Computed values

Q: What does r2SCAN meta-GGA give for H_i in amorphous InGaZnO₄ with a low mass density of 5.24 g/cm³ (-1 charge, hydroxyl H on an O linked to Zn at 2.08, 2.10 Å and In at 2.33 Å, next O at 1.76 Å from H) (remark: a learned potential made the glass; this method's wavenumbers just missed their lab check)?
A: The ν_O-H (harmonic) is 3214 cm^-1, the O–H bond length is 0.991 Å and the H Bader charge is 0.61 e.